First-principles data

CH2CHCHCH2O adsorbed on Rh(111) | rev-vdW-DF2 | shortest bond from adsorbate C to surface Rh: 2.11 Å | shortest bond from adsorbate O to surface Rh: 2.10 Å | longest C-C bond length within the adsorbate: 1.52 Å | C-O bond length within the adsorbate: 1.44 Å
gaseous FeBr(CO)4, name: bromotetracarbonyliron | PBE0-D3(BJ)//ωB97X-D3(BJ) (remark: not checked against measurements; a ground state's spin is unsure) | adiabatic ionization energy: 8.20 eV
pristine Ir(111) surface, reaction N2H4 → NH2* + NH2* (dissociative adsorption), surface cell area 1.02 nm² | r²SCAN+rVV10 (remark: not checked against measurements) | adsorption energy before reaction (negative if bound): -1.85 eV | reaction energy (from the separated reactants to the product): -1.90 eV | reaction energy (from the separated reactants to the product, at the best site found): -2.76 eV
pristine Cu(111), band of the N-H stretch of NH bonded to C and two Cu (one mode per cell) at the reacting site after the step aniline → NHPh* + H* (aniline dissociates at a bond to H), 0.9 nm² supercell | r²SCAN+rVV10 (remark: such values missed their lab check in r2SCAN+rVV10; the product may have lower forms) | harmonic wavenumber: 3454 cm-1 | anharmonic wavenumber (Morse estimate): 3285 cm-1 | harmonic wavenumber with D in place of H: 2525 cm-1
gaseous Rh(CO)(NO), name: carbonyl(nitrosyl)rhodium | ωB97M-V//ωB97X-D3(BJ) (remark: spin-contaminated) | change in the anion's energy on relaxing from the neutral's geometry: -0.36 eV
hexagonal tantalum disilicide in P6222, no. 180, randomly located silicon vacancy defects (V_Si), 3.2 defects per 100 lattice sites, i.e. 5% of the Si sublattice, static lattice, directionally averaged | r²SCAN + Kubo-Greenwood on PBEsol geometries (remark: not checked against measurements) | residual resistivity: 107 μΩ cm | residual resistivity per defect concentration: 34 μΩ cm per % of sites
regular Si-O bond near the interface of SiO2 on Si(001), 0.7 Å into the amorphous SiO2 from interface 1, total charge 0, reaction: among the atoms of Si-O + H2, a step that breaks H-H and forms Si-H and O-H | RPBE (remark: one path at one site in one model; not checked against measurements) | energy of the initial state relative to the neutral site alone and H2 in the gas: 0.65 eV | energy of the final state relative to the neutral site alone and H2 in the gas: 2.06 eV
gaseous RhF⁺, quartet, cation of: rhodium monofluoride | ωB97M-V//ωB97X-D3(BJ) (remark: the doublet is spin-contaminated, so the true gap may differ much) | electronic energy of the doublet relative to the quartet: 0.36 eV
gaseous Nb(SiH3)Cl4 | PBE0-D3(BJ) | Nb-Si distance (centre to ligand): 2.636 Å | shortest Nb-Cl distance (centre to ligand): 2.254 Å | longest Nb-Cl distance (centre to ligand): 2.298 Å | intrinsic atomic orbital charge on the central Nb: 1.10 e | Bader charge on the central Nb: 1.99 e
Mo(110)-(2×1)-O (θ = 1/2, 3-fold hollow sites), B atom (in BCl2; bonded to 2 Cl, and to O of the surface) of reacted BCl3 (split into BCl2 (on Mo and O) and Cl (on Mo)), adsorption density 0.89 nm⁻² | r²SCAN ΔSCF on r²SCAN+rVV10 geometries (remark: not checked against measurements; other products may be lower) | core-level B 1s binding-energy shift (relative to B bonded to 3 Cl in gaseous BCl3, after adding the adsorbate-free surface's work function): -2.86 eV | initial-state part of the B 1s shift (relative to B bonded to 3 Cl in gaseous BCl3, after adding the adsorbate-free surface's work function): 0.00 eV | final-state (screening) part of the B 1s shift (relative to B bonded to 3 Cl in gaseous BCl3, after adding the adsorbate-free surface's work function): -2.86 eV
cyclo[CCHCHCHCHCH] adsorbed on Mo/Si-terminated tetragonal MoSi2(110) | optB88-vdW//rev-vdW-DF2 (remark: the same calculation in rev-vdW-DF2 missed its lab check) | formation energy (against CH4(g) and H2(g)): 5.99 eV
chromium-doped AlN, hexagonal BN-like polymorph with planarity enforced, 50% cation-site doping, fully relaxed Al24Cr24N48 supercell, one special quasi-random structure | DFT-r2SCAN (remark: not checked against measurements; an electronic state is unsure; a structure has almost no gap, so the k-mesh may be too coarse; sensitive to the k-mesh or electronic state) | energy relative to the wurtzite phase: -8.9 meV per formula unit